Simulation summary

compound; space group; functional; result
CuP3Se2S6; #18; DFT (r2SCAN); bulk modulus K 21 GPa
Co7Pd2S8; R3m; DFT (r2SCAN); "rigidity modulus 40 GPa; elastic modulus 103 GPa"